Simulation summary

RuCu2Al3 (P4/mmm), neutral carbon interstitial, relative to the pure elements, supercell of 24 atoms | PET-MAD-S 1.6 (machine-learned potential) (remark: doubtful) | E_f: 2.70 eV
MgAuIn (P-62m), neutral magnesium on the gold site (next to 3 In and 6 Mg), relative to the pure elements, supercell of 27 atoms | r²SCAN | E_f: 1.16 eV
CaPbGeO4 (Fdd2) | r²SCAN | V/N: 14.9 Å³ per atom
Ta5CdSe12 (P3), closely spaced impurity pair | rVV10 | minimum Cd–Cd separation: 3.531 Å
YScCu2Ga2 (P-3m1), aluminum substituting for gallium, 1/12 substitution | HSE06 | density of states N(E) averaged over approximately EF ± 0.4 eV: 0.368 states/eV per atom
Zr3AlN (Cmcm), (110) slab, d_slab = 12.8 Å | r²SCAN | calculated energy band gap: 0.00 eV
Ge2BiSbSe5 (Cm) | PBEsol | V/N: 25.9 Å³ per atom
Cr2Rh3 (I4/mmm), neutral helium interstitial, cell size N_atoms = 25 | MS-PBEl | density of states N(E) averaged over approximately EF ± 0.4 eV: 0.928 states/eV per atom
W2Mo8Cr (C2/m), (100) slab, d_slab = 15.3 Å | BEEF-vdW (remark: doubtful: it includes the strain energy of another functional's geometry) | surface formation energy: 3.57 J/m2
SnSTe (R3m), neutral tin on the tellurium site (3-fold site), cell size N_atoms = 24 | r²SCAN | average outward movement of the atoms coordinating the defect site: 0.062 Å | maximum displacement of a host atom from its unrelaxed position: 0.230 Å
FePt9Cu2 (P4/mmm), neutral vacant platinum site (site 1 of 4), relative to the pure elements, supercell of 48 atoms | r²SCAN (remark: not the ground state) | E_f: 1.26 eV
TaAu4 (I4/mmm), niobium substituting for tantalum, 1/5 substitution | PBEsol | substitution energy E_sub: -0.16 eV
VNi3Se4 (P-43m), manganese substituting for vanadium, 1/4 substitution | PBEsol | substitution energy E_sub: 0.76 eV
B3N2P (I-4m2) | HSE06 (remark: doubtful) | directional harmonic mean hole mass ⟨1/mh*⟩⁻¹: 0.292 mₑ
TiPo (P63/mmc), (10-10) surface, 9.7 Å film | LDA | work function Φ: 3.82 eV
spinel nickel orthogermanate, silicon substituting for nickel, 1/8 substitution | r2SCAN+rVV10 | calculated maximum bandgap in the neighbourhood of the Fermi energy: 0.751 eV | calculated energy gap between occupied and unoccupied states: 0.751 eV
Sr2VN3 (C2/c), (001) slab, d_slab = 18.3 Å | HSE06 | EA: 1.78 eV
Y2Au2Bi (P4/mbm), (101) surface, 10.3 Å film | HSE06 (remark: doubtful: it includes the strain energy of another functional's geometry) | surface formation energy: 1.00 J/m2
Sr2Rh3PdGe4 (P-4m2), neutral hydrogen interstitial, cell size N_atoms = 30 | rev-vdW-DF2 | density of states N(E) averaged over approximately EF ± 0.4 eV: 0.601 states/eV per atom
Hf3V2Se9Te (P3m1), neutral Te-on-V antisite (next to 3 Se and 3 Te), 45-atom cell | r2SCAN+D3(BJ) | density of states N(E) averaged over approximately EF ± 0.4 eV: 0.324 states/eV per atom | spin polarization near the Fermi level: 62.15 % | net spin magnetisation per cell: 5.649 Bohr magnetons | maximum local spin moment: 1.708 Bohr magnetons
Ba4LiAg3Cu4As8 (I-42m) | r2SCAN+SOC | density of states N(E) averaged over approximately EF ± 0.4 eV: 0.379 states/eV per atom
Sc6Cu2O (P21/c), Co substituting for Cu, 1 in 8 | HSE06 | calculated energy gap between occupied and unoccupied states: 0.000 eV
Ba2Cu2CoO2S2 (I4/mmm) | r²SCAN (remark: doubtful: the cells may be in different spin or electronic states, so their differences needn't come from the stated change) | density of states N(E) averaged over approximately EF ± 0.4 eV: 0.127 states/eV per atom | spin polarization near the Fermi level: -63.20 %
hcp elemental ruthenium (P63/mmc) | r2SCAN+rVV10 | density of states N(E) averaged over approximately EF ± 0.4 eV: 0.788 states/eV per atom
LiAg3Hg2Si2Se8 (P1) | PET-MAD-S 1.6 (machine-learned potential) | V/N: 25.5 Å³ per atom
La2AsSb, (110)-cut slab, approx. thickness: 9 Å, orientation: {100} (parent cubic basis), substitution: Sc for outermost La | TM (remark: doubtful) | work function Φ: 4.53 eV
dirubidium chromium tetrachloride (I4/mmm), (100) slab, d_slab = 9.9 Å | TM (remark: doubtful) | work function Φ: 3.05 eV
Nb5WC2N4 (P3m1), neutral C vacancy (next to 6 Nb), 48-atom cell | MGGAC | density of states N(E) averaged over approximately EF ± 0.4 eV: 0.235 states/eV per atom
MgMoFe4 (F-43m) | r²SCAN (remark: doubtful) | lattice constant a: 6.825 Å
TlHBr2 (I4/mcm), (100) surface, 3.7 Å film | HISS (remark: doubtful: it includes the strain energy of another functional's geometry) | surface formation energy: 0.12 J/m2
Li4Si2SeS5 (Cm) | r²SCAN | modulus of rigidity (Hill average): 18.33 GPa | Young's modulus (Voigt–Reuss–Hill average): 47.36 GPa | Γ-point frequency of the computational cell's topmost phonon branch: 588.8 1/cm | mixing enthalpy with respect to Cmc21 Li2SiS3 and Cmc21 Li2SiSe3: 0.823 meV/atom | ν_VRH: 0.292 | polycrystalline longitudinal elastic wave velocity vl: 5.316 km/s
Au6CuSn12 (R-3), (0001) slab, d_slab = 7.6 Å | HSE06 (remark: doubtful: it includes the strain energy of another functional's geometry) | surface formation energy: 0.42 J/m2